Calculations on the tin-zinc pair (Sn_Ga–Zn_Ga) in β-gallium(III) oxide (C2/m, no. 12) (charge +1, spin 1/2, on the Ga site with 4 O at a mean 1.84 Å and the Ga site with 6 O at a mean 2.00 Å, about Cs symmetry, nucleus: Sn with 6 O at 2.01 to 2.10 Å, part of the defect, 3.73 Å from the atom with the most spin) with PBEsol on HSE06 geometries yield a net spin within the atom's Voronoi cell of 0.000 electrons.

With r2SCAN+rVV10//rev-vdW-DF2, we obtain for the reaction Ru(EtCp)* → Ru* + (EtCp)* on Al/Ru-terminated RuAl(110) (remark: the same calculation in rev-vdW-DF2 missed its lab check; DFT didn't follow the whole path; the slab's lower magnetic state isn't used) an activation energy (Ea) relative to the adsorbed reactant state of 2.20 eV.

Calculations on the hafnium-yttrium pair (Hf_La–Y_La) in A-lanthana (most stable configuration of each charge state) with HSE06 (remark: the supercell may bias an open shell's anisotropy; its two charges lie on unlike sites or axes; a charge isn't stable at this strain; not checked against measurements) yield a Fermi level above EV at which the stable charge state changes between +1 and 0, with +2% biaxial strain in the (001) plane of 4.739 eV.

Calculations on the reaction Rh(cod)(Cp)* → Rh(cyclo[CCH2CH2CHCHCH2CH2CH])(Cp)* + H* on Rh(211) precovered with 1.1 (Cp) per nm² (1.78 nm² cell, cod: 1,5-cyclooctadiene) with harmonic transition-state theory on rev-vdW-DF2 (remark: this method missed its lab check on clean surfaces' barriers; an adsorbate's ring lies on the surface, and has nearly left its metal; may be too fast, as any rise to the separated fragments isn't counted) yield a log10 k_fwd (s⁻¹) at 200 °C of 6.1, a log10 k_fwd (s⁻¹) at 300 °C of 7.3 and a log10 k_fwd (s⁻¹) at 400 °C of 8.2.

Calculations on the reaction CH2CH(CH2)O* → CH2CH(CH)O* + H* on Pt(111) with r2SCAN+rVV10//rev-vdW-DF2 (remark: not checked against measurements) yield a surface reaction energy ΔE, each adsorbate in its own cell of 0.45 eV.

With r2SCAN+rVV10, we obtain for the band of the antisymmetric N-H stretch of weakly hydrogen-bonded NH2 bonded to Si (7 modes per cell) at the reacting site before the step N-H* + HfI4 → N-HfI3* + HI on NH2/NH-terminated β-Si3N4(0001) (6.0 NH2 nm⁻², 6.0 NH nm⁻²) (computational cell 1.5 nm² in area) (remark: not checked against measurements) an out-of-plane IR intensity per cell of 26 km/mol.

Calculations on the reaction InMe3 → InMe2* + Me* (dissociative adsorption) on bare monoclinic HfO2(-111) (1.31 nm² cell) with RPBE//r2SCAN+rVV10 (remark: r2SCAN+rVV10 missed its lab check on barriers; the saddle may be that of another motion) yield an activation energy Ea measured from the adsorbed state of 0.09 eV, a barrier height measured from the separated reactants of 0.09 eV and a reverse barrier of 0.00 eV.

Calculations on Pt on Zn's site in MgZn3Se4 (P-43m) (an ordered alloy) with DD-RSH-CAM (remark: spin-orbit coupling matters here, and is left out; less sure for a partly filled d or f shell) yield a trap level Et − Ev (1+/0) of 0.95 eV, a donor ionization energy (1+/0) of 2.42 eV, an acceptor ionization energy (0/1-) of 2.01 eV, a trap depth Ec − Et (0/1-) of 1.36 eV, a trap level Et − Ev (1-/2-) of 2.98 eV and a trap depth Ec − Et (1-/2-) of 0.39 eV.

With RPBE//r2SCAN+rVV10, we obtain for the ligand transfer O* + MoF6 → O-MoF5* + F*, which hands F to a top Ti atom (originally bonded to 5 O) on bare rutile TiO2(110) (1.15 nm² cell) (remark: not checked against measurements; a barrierless path may exist; its electronic state is in doubt; sensitive to the slab's thickness) an Ea from the adsorbed state of 0.41 eV and an overall barrier (largest rise from any state to a later one) of 0.75 eV.

Calculations on the metathesis reaction Mo(CH2CHCH2)4 + Si2H6 → MoH(CH2CHCH2)3 + CH2CHCH2SiH2SiH3 in the gas phase with r2SCAN-D4//ωB97X-D3(BJ) (remark: not checked against measurements) yield a ΔH of reaction at 298 K of 38.2 kJ mol⁻¹.

With r2SCAN ΔSCF on r2SCAN+rVV10 geometries, we obtain for a C atom (bonded to 2 H, N and C; one of 4 alike) of intact adsorbed SiH2(NEt2)2 on Ru(0001), with a full layer of H in fcc hollows (coverage 0.63 per nm²) (remark: not checked against measurements; at best metastable, as a reacted form is lower) a core-level C 1s binding-energy shift (relative to C bonded to 2 H, N and C in gaseous SiH2(NEt2)2, after adding the adsorbate-free surface's work function) of -0.70 eV, an initial-state part of the C 1s shift (relative to C bonded to 2 H, N and C in gaseous SiH2(NEt2)2, after adding the adsorbate-free surface's work function) of 1.18 eV and a final-state (screening) part of the C 1s shift (relative to C bonded to 2 H, N and C in gaseous SiH2(NEt2)2, after adding the adsorbate-free surface's work function) of -1.88 eV.

Calculations on TiB2 (titanium diboride) (P6/mmm, no. 191) (AlB2-type, uniaxial tension along [10-10], other stress components relaxed) with r2SCAN yield an elastic strain energy per atom under a tensile strain of 15% of 273.9 meV per atom, an elastic strain energy per atom under a tensile strain of 16.2% of 308.3 meV per atom and an elastic strain energy per atom under a tensile strain of 17.5% of 342.0 meV per atom.

Calculations on P on S's site in free-standing monolayer MoS2 (2H) under 2% biaxial tension with HSE06 (remark: such values missed their lab check) yield an acceptor ionization energy (0/1-) of 0.69 eV, a trap depth Ec − Et (0/1-) of 1.06 eV and a charge-state transition energy E(0/-1) on the absolute vacuum scale of -5.59 eV.

With PBEsol on rescaled r2SCAN geometries, we obtain for one N atom captured by the Al monovacancy in PtAl2 (platinum dialuminide) (Fm-3m, no. 225) (N with 4 Al neighbors, one Pt vacates its site to form the antisite Pt_Al) (remark: not checked against measurements; the lowest interstitial has a host atom off its site, which may take a high barrier to reach; in the undisturbed crystal it would dissolve less, bind to vacancies much more strongly and perhaps move faster; a site further from the vacancy may bind it more) a binding energy of interstitial nitrogen to the vacancy excluding ZPE (positive for attraction) of 0.23 eV and a N–vacancy binding energy (relative to interstitial N, positive for attraction, with r2SCAN ZPE correction) of 0.22 eV.

Calculations on a Zn atom (bonded to 4 O and 1 H; to 4 O without the defect; 1.86 Å from the defect) at an O vacancy holding one H (charge -1; as H on metal; the missing O was bonded to 2 In and 2 Zn; nearest metals In at 1.4 Å, In at 2.3 Å, Zn at 2.4 Å, Zn at 3.1 Å and Zn at 3.1 Å) in amorphous In-Ga-Zn oxide (In:Ga:Zn = 2:1:3) with LAK on r2SCAN geometries (remark: such values missed their lab check; a learned potential made the glass; it may ionize in a larger cell; metals trap two of the electrons, and in HSE06 such forms are almost never as stable as charge +1) yield a QCC C_Q for Zn-67 of -18.5 MHz.

With r2SCAN molecular dynamics, we obtain for a knocked-on oxygen atom in InGaZnO4 (IGZO) (layered, Ga/Zn-ordered structure, axes b < a < c, bonded to 3 In and 1 Zn, 182-atom cell at 0 K, kicked along [-0.74 1 -0.52], 51° from pointing at a bonded neighbour, on a line that passes 0.7 Å from the Ga atom 3.8 Å ahead) a max. KE of any other atom (E_PKA = 11.9 eV) of 1.0 eV, a max. KE of any other atom (E_PKA = 14.3 eV) of 0.8 eV and a max. KE of any other atom (E_PKA = 15.7 eV) of 1.0 eV.

With optB88-vdW//rev-vdW-DF2, we obtain for Al(N(CH3)2)Cl2* → AlCl2* + N(CH3)2* on the Al-terminated Ni2Al3(10-11) surface (remark: the same calculation in rev-vdW-DF2 missed its lab check) an activation energy (Ea) relative to the adsorbed reactant state of 1.03 eV and an apparent activation energy relative to the gas-phase reactant of -1.95 eV.

With r2SCAN, we obtain for an O atom (bonded to 4 In; 3.54 Å from the defect) at an O vacancy (charge 0; the missing O was bonded to 4 In; nearest metals In at 1.8 Å, In at 2.1 Å, In at 2.4 Å, In at 2.6 Å and In at 3.8 Å) in amorphous In-Ga-Zn-O (In:Ga:Zn = 3:1:1) (remark: not checked against measurements; a learned potential made the glass; with the core hole its sign may differ) an initial-state oxygen 1s core-electron binding energy minus its mean value in the film without defects of 0.39 eV and a change in the atom's initial-state O 1s binding energy on introducing the defect of -0.03 eV.

Calculations on NaCl-type SrO with 8 Ba substituted for Sr per 16 formula units (single SQS, zero stress, space group P1, pseudocubic axes with a ≤ b ≤ c) with r2SCAN+rVV10 (remark: not checked against measurements) yield a lattice constant a of 5.339 Å, a length of lattice vector b of 5.340 Å, a lattice parameter c of 5.340 Å, a formula unit volume Vfu of 38.06 Å³ and a maximum deviation of the cell angles from 90° of 0.2 deg.

Calculations on the reaction O-Ti(C5H5)(NMe2)2* + H2O → O-Ti(C5H5)(NMe2)(OH)* + HNMe2 (co-reactant's ligand exchange; following O-H* + TiCp(NMe2)3 → O-Ti(C5H5)(NMe2)2* + HNMe2; the grafted Ti is bonded to one O of the surface) on α-cristobalite SiO2(101) surface with 4.9 single silanol groups/nm² (simulation box cross-sectional area: 1.63 nm2) with rev-vdW-DF2//r2SCAN+rVV10 (remark: r2SCAN+rVV10 missed its lab check on barriers; a higher saddle may lie on the way; a lower path may exist) yield an activation energy Ea measured from the adsorbed state of 0.90 eV, a barrier height measured from the separated reactants of 0.18 eV and an Ea,rev (from adsorbed products) of 0.59 eV.

Calculations on the gas-phase dissociative ionization e⁻ + YCl3(PMe3) → YCl2(PMe3) + Cl⁺ + 2 e⁻ with PBE0-D3(BJ)//ωB97X-D3(BJ) (remark: not checked against measurements) yield a thermochemical onset at 0 K of 18.69 eV.

With r2SCAN, we obtain for interstitial O at the Σ3 (111)[1-10] symmetric tilt grain boundary in diamond-cubic Si (most stable site, charge 0, one solute atom per 1.16 nm²) a smallest O-Si spacing around the O solute of 1.61 Å, a q_Bader of the O solute of -1.73 e and an atomic volume of the O solute (Voronoi) of 19.3 Å³.

Calculations on subsurface F interstitial at the Al-terminated θ-CuAl2(001) surface (F coverage of 1.4 atoms/nm², most favorable site at most 2.15 Å beneath the surface) with RPBE on rescaled rev-vdW-DF2 geometries (remark: the same calculation in rev-vdW-DF2 missed its lab check on pure metals; reference state: not fully relaxed) yield an energy relative to adsorbed F of 1.74 eV.

With BEEF-vdW on rev-vdW-DF2 geometries, we obtain for an ordered monolayer of the carboxylic acid C7HF5O2 (R-COOH → RCOO* + ½ H2, R = pentafluorophenyl) on bare Ir(111) (3.93 molecules per nm², 2 per cell) (remark: not checked against measurements) a bare-substrate work function of 5.71 eV.